Computed values

LiNi3N (Pm-3m); r²SCAN; E_f -0.15 eV atom⁻¹
NbZnAl2 (P4/mmm, #123); anisotropic Eliashberg theory in r2SCAN; superconducting transition temperature from anisotropic Eliashberg theory with the r2SCAN functional 0.9 K